SOGGA run on Ti₂Nb₂CN₃ (P4/mmm) finished: average DOS within approximately ±0.2 eV of the Fermi level = 0.426 states/eV per atom